DFT results

With scalar-relativistic LDA, we obtain for a single gas-phase pair of neutral He and Sb atoms (lowest electronic state found, head-on collision, by centre-of-mass energy) (remark: not checked against measurements) a distance of closest approach r_0 at E = 1000 eV of 0.2851 angstrom and a distance of closest approach r_0 at E = 3000 eV of 0.1623 angstrom.
With scalar-relativistic Hartree-Fock, we obtain for a single gas-phase pair of neutral Kr and Ag atoms (lowest electronic state found, head-on collision, by centre-of-mass energy) (remark: not checked against measurements) a distance of closest approach r_0 at E = 1 eV of 2.463 angstrom, a distance of closest approach r_0 at E = 3 eV of 2.091 angstrom, a distance of closest approach r_0 at E = 10 eV of 1.745 angstrom, a distance of closest approach r_0 at E = 30 eV of 1.453 angstrom, a distance of closest approach r_0 at E = 100 eV of 1.154 angstrom and a distance of closest approach r_0 at E = 300 eV of 0.913 angstrom.
With scalar-relativistic MP2, we obtain for a single gas-phase pair of neutral Si and Ti atoms (lowest electronic state found, head-on collision, by centre-of-mass energy) (remark: not checked against measurements; less sure, as one determinant describes the pair poorly) a distance of closest approach r_0 at E = 100 eV of 0.926 angstrom.
With scalar-relativistic LDA, we obtain for a single gas-phase pair of neutral V and Ge atoms (lowest electronic state found, head-on collision, by centre-of-mass energy) (remark: not checked against measurements) a distance of closest approach r_0 at E = 1 eV of 1.689 angstrom, a distance of closest approach r_0 at E = 3 eV of 1.614 angstrom, a distance of closest approach r_0 at E = 10 eV of 1.453 angstrom, a distance of closest approach r_0 at E = 30 eV of 1.243 angstrom, a distance of closest approach r_0 at E = 100 eV of 0.993 angstrom and a distance of closest approach r_0 at E = 300 eV of 0.757 angstrom.
With scalar-relativistic MP2, we obtain for a single gas-phase pair of neutral K and W atoms (lowest electronic state found, head-on collision, by centre-of-mass energy) (remark: not checked against measurements; lacks spin-orbit coupling, which matters here) a distance of closest approach r_0 at E = 3 eV of 1.983 angstrom, a distance of closest approach r_0 at E = 10 eV of 1.654 angstrom, a distance of closest approach r_0 at E = 30 eV of 1.376 angstrom and a distance of closest approach r_0 at E = 100 eV of 1.080 angstrom.
With scalar-relativistic LDA, we obtain for a single gas-phase pair of neutral Cl and Sn atoms (lowest electronic state found, head-on collision, by centre-of-mass energy) (remark: not checked against measurements) a distance of closest approach r_0 at E = 1000 eV of 0.581 angstrom and a distance of closest approach r_0 at E = 3000 eV of 0.3921 angstrom.
With scalar-relativistic ωB97M-V, we obtain for a single gas-phase pair of neutral Y and Ba atoms (lowest electronic state found, head-on collision, by centre-of-mass energy) (remark: not checked against measurements) a distance of closest approach r_0 at E = 1 eV of 2.520 angstrom, a distance of closest approach r_0 at E = 3 eV of 2.235 angstrom, a distance of closest approach r_0 at E = 10 eV of 1.923 angstrom, a distance of closest approach r_0 at E = 30 eV of 1.617 angstrom, a distance of closest approach r_0 at E = 100 eV of 1.278 angstrom and a distance of closest approach r_0 at E = 300 eV of 0.979 angstrom.
With scalar-relativistic CCSD(T), we obtain for a single gas-phase pair of neutral Fe and Ni atoms (lowest electronic state found, head-on collision, by centre-of-mass energy) (remark: not checked against measurements; less sure, as one determinant describes the pair poorly) a distance of closest approach r_0 at E = 1 eV of 1.678 angstrom, a distance of closest approach r_0 at E = 3 eV of 1.554 angstrom and a distance of closest approach r_0 at E = 1000 eV of 0.521 angstrom.
Calculations on a single gas-phase pair of neutral He and Na atoms (lowest electronic state found, head-on collision, by centre-of-mass energy) with scalar-relativistic LDA (remark: not checked against measurements) yield a distance of closest approach r_0 at E = 1000 eV of 0.146 angstrom and a distance of closest approach r_0 at E = 3000 eV of 0.0699 angstrom.
Calculations on an isolated pair of neutral Se and W atoms (lowest electronic state found, head-on collision, by centre-of-mass energy) with scalar-relativistic PBE0 (remark: not checked against measurements; lacks spin-orbit coupling, which matters here) yield a distance of closest approach r_0 at E = 1 eV of 1.778 angstrom, a distance of closest approach r_0 at E = 3 eV of 1.720 angstrom, a distance of closest approach r_0 at E = 10 eV of 1.593 angstrom, a distance of closest approach r_0 at E = 30 eV of 1.407 angstrom, a distance of closest approach r_0 at E = 100 eV of 1.150 angstrom and a distance of closest approach r_0 at E = 300 eV of 0.908 angstrom.
With scalar-relativistic MP2, we obtain for a single gas-phase pair of neutral Y and Mo atoms (lowest electronic state found, head-on collision, by centre-of-mass energy) (remark: not checked against measurements; far from CCSD(T), as second order isn't enough) a distance of closest approach r_0 at E = 1 eV of 1.770 angstrom, a distance of closest approach r_0 at E = 3 eV of 1.689 angstrom and a distance of closest approach r_0 at E = 10 eV of 1.551 angstrom.
Calculations on a single gas-phase pair of neutral Os and Au atoms (lowest electronic state found, head-on collision, by centre-of-mass energy) with scalar-relativistic LDA (remark: not checked against measurements) yield a distance of closest approach r_0 at E = 300 eV of 1.013 angstrom, a distance of closest approach r_0 at E = 1000 eV of 0.779 angstrom and a distance of closest approach r_0 at E = 3000 eV of 0.589 angstrom.
Calculations on an isolated pair of neutral O and Sn atoms (lowest electronic state found, head-on collision, by centre-of-mass energy) with scalar-relativistic ωB97M-V (remark: not checked against measurements) yield a distance of closest approach r_0 at E = 1000 eV of 0.4672 angstrom and a distance of closest approach r_0 at E = 3000 eV of 0.3014 angstrom.
Calculations on an isolated pair of neutral Kr and I atoms (lowest electronic state found, head-on collision, by centre-of-mass energy) with scalar-relativistic CCSD(T) (remark: not checked against measurements) yield a distance of closest approach r_0 at E = 1000 eV of 0.694 angstrom and a distance of closest approach r_0 at E = 3000 eV of 0.4859 angstrom.
Calculations on an isolated pair of neutral Lu and Os atoms (lowest electronic state found, head-on collision, by centre-of-mass energy) with scalar-relativistic CCSD(T) (remark: not checked against measurements) yield a distance of closest approach r_0 at E = 300 eV of 0.973 angstrom.
Calculations on a single gas-phase pair of neutral O and La atoms (lowest electronic state found, head-on collision, by centre-of-mass energy) with scalar-relativistic r2SCAN (remark: not checked against measurements; r2SCAN's free La atom has a configuration that isn't the lowest in CCSD(T)) yield a distance of closest approach r_0 at E = 1 eV of 1.337 angstrom, a distance of closest approach r_0 at E = 3 eV of 1.307 angstrom, a distance of closest approach r_0 at E = 10 eV of 1.227 angstrom, a distance of closest approach r_0 at E = 30 eV of 1.099 angstrom and a distance of closest approach r_0 at E = 100 eV of 0.909 angstrom.